The close-packed A-step edge (square microfacet) on the (111) face of Cu (space group No. 225) (obtained from the unreconstructed stepped (335) surface with single-layer steps and 8.0 Å terraces) was studied in LDA on rescaled PBEsol geometries (remark: the same calculation in r2SCAN+rVV10 missed its lab check), where its step formation energy per period equals 339 meV and its step formation energy per length equals 135.8 meV/Å.

rutile TiO2 with 2 Ti replaced by Al and 1 oxygen vacancy in a supercell of 8 formula units ((100) film, biaxial strain ε = +2%, minimum-energy configuration among those sampled, P1) was studied in PBEsol (remark: not checked against measurements), where its lowest zone-center optical phonon (23-atom cell, no LO-TO splitting) equals 74 cm-1 and its highest zone-center optical phonon (23-atom cell, no LO-TO splitting) equals 837 cm-1.

GaN:Si (P63mc, [Si] = 1.2×10²¹ cm⁻³, 2.78% of Ga sites) (periodically repeated neutral dopants, lattice constants fixed at the undoped r2SCAN values, no SOC) was studied in TASK on r²SCAN geometries (remark: the same calculation in HSE06 missed its lab check), where its theoretical change in the band gap on doping (between the host-like band edges) equals -0.036 eV.

Within r²SCAN+rVV10, the etch step *WF3 + *F → WF4(g) (the W is an adatom, and takes F from the terrace) on (110) surface of tungsten carrying 3.5 F per nm² on the terrace (A = 1.13 nm² per surface cell) (remark: not checked against measurements; a structure isn't fully relaxed) is found to have an overall barrier (largest rise from any state to a later one, desorption included) of 5.25 eV.

The band of the antisymmetric Hf-Cl stretch of Cl bonded to Hf (2 modes per cell) at the reacting site after the step Si-H* + HfCl4 → Si-HfCl3* + HCl on Si(100)-(2×1)-H phase with all dimers doubly occupied as H–Si–Si–H (A_cell = 1.2 nm²) was studied in PBEsol (remark: the product may have lower forms), where its mean length of the stretching bonds equals 2.296 Å.

Within RPBE, the Σ11 (113)[1-10] symmetric tilt grain boundary in rock-salt ZrN (remark: not checked against measurements) is found to have a work of separation of 1.92 J/m².

the gas-phase ion-pair formation e⁻ + Ge(OH)(OtBu) → Ge(OtBu)⁺ + OH⁻ + e⁻ was studied in B2GP-PLYP-D3(BJ)//ωB97X-D3(BJ) (remark: not checked against measurements), where its thermochemical threshold energy at 0 K equals 8.84 eV.

The reaction AlMe2(OiPr) → C5H12AlO* + H* (by C-H scission; AlMe2(OiPr) = isopropoxodimethylaluminium) on clean molybdenum (110) surface (slab cell with a surface area of 1.12 nm²) was studied in r²SCAN+rVV10 (remark: other bonds change too), where its C-H distance at the transition state (a bond that the reaction breaks) equals 1.46 Å and its lower bound on the transition state's imaginary frequency equals 931 cm-1.